crystal & method & remark & energy barrier for the exchange mechanism with a surface atom [eV] \\
\hline
a single W adatom on W(110) with Ag in a quarter of its top layer & r2SCAN+rVV10 & not checked against measurements; the added element's arrangement is assumed & 1.894 \\
one Al adatom on Al(111) with substitutional Mo at x = 0.25 in the first atomic layer & r2SCAN+rVV10 & not checked against measurements; the slab's magnetism may be an artefact; the added element's arrangement is assumed & 0.241 \\